compound	space group	theory	remark	ΔE_mix vs. Cc Be2LaYO5 and Cc Be2LaScO5 [meV per atom]
Be4La2YScO10	P1	LDA	doubtful: it includes the strain energy of another functional's geometry	8.798